Hf5Fe4Zn in P4/mmm, (110) surface, 4.4 Å film by DFT-r2SCAN -> near-Fermi-level density of states (DOS, window half-width ≈ 0.2 eV) 0.992 states/eV per atom
Nb2Au in P4/nmm by DFT-PBEsol -> near-Fermi-level density of states (DOS, window half-width ≈ 0.2 eV) 0.835 states/eV per atom
Pd2AgGa, (110) thin film, around 8 Å in thickness by DFT-PBEsol -> near-Fermi-level density of states (DOS, window half-width ≈ 0.2 eV) 0.340 states/eV per atom
Hf3Ti2C2N3 in Imm2, (010) surface, 4.5 Å film by DFT-r2SCAN (remark: doubtful) -> near-Fermi-level density of states (DOS, window half-width ≈ 0.2 eV) 0.321 states/eV per atom
MgLa2 in P4/mmm, (110) surface plane, 7.9-Å-thick slab by r2SCAN+SOC -> near-Fermi-level density of states (DOS, window half-width ≈ 0.2 eV) 1.251 states/eV per atom
PdBr3 in C2/m by r2SCAN+D3(BJ)-ATM -> near-Fermi-level density of states (DOS, window half-width ≈ 0.2 eV) 0.949 states/eV per atom
brannerite-type UTi2O6, (010) surface plane, 5.6-Å-thick slab by EV93 (remark: doubtful) -> near-Fermi-level density of states (DOS, window half-width ≈ 0.2 eV) 0.374 states/eV per atom, degree of spin polarisation around EF 96.71 %
AgAl5 in P-3m1, (10-10) surface, 7.4 Å film by r2SCAN+SOC (remark: doubtful) -> near-Fermi-level density of states (DOS, window half-width ≈ 0.2 eV) 0.340 states/eV per atom
TaPt8 in I4/mmm, (001) surface, 3.9 Å film by DFT-PBEsol -> near-Fermi-level density of states (DOS, window half-width ≈ 0.2 eV) 1.090 states/eV per atom
Ag3Sn in P6_3/mmc, (0001) surface plane, 9.5-Å-thick slab by WC -> near-Fermi-level density of states (DOS, window half-width ≈ 0.2 eV) 0.259 states/eV per atom
SmSF in P4/nmm, (100) surface, 7.7 Å film by DFT-PBEsol -> near-Fermi-level density of states (DOS, window half-width ≈ 0.2 eV) 2.429 states/eV per atom, degree of spin polarisation around EF 99.86 %, largest single-site spin moment (m_max) 5.166 μB
Zr2Co2Al in Immm, (010) surface plane, 13.0-Å-thick slab by DFT (LDA) -> near-Fermi-level density of states (DOS, window half-width ≈ 0.2 eV) 0.870 states/eV per atom
Zr2ZnIn in Pmmm, (110) surface plane, 5.0-Å-thick slab by WC -> near-Fermi-level density of states (DOS, window half-width ≈ 0.2 eV) 1.312 states/eV per atom
SrNiCu2 in R-3m, (11-20) surface, 6.2 Å film by DFT-PBEsol -> near-Fermi-level density of states (DOS, window half-width ≈ 0.2 eV) 0.663 states/eV per atom
Mg3Ag3Zn2 in Immm, (100) surface plane, 8.3-Å-thick slab by HSEsol (remark: doubtful) -> near-Fermi-level density of states (DOS, window half-width ≈ 0.2 eV) 0.189 states/eV per atom
Pt3PdNi4 in P4mm, (110) surface plane, 7.6-Å-thick slab by DFT-HSE06 (remark: doubtful: the cells may be in different spin or electronic states, so their differences needn't come from the stated change) -> near-Fermi-level density of states (DOS, window half-width ≈ 0.2 eV) 0.309 states/eV per atom, degree of spin polarisation around EF -14.43 %, largest single-site spin moment (m_max) 1.388 μB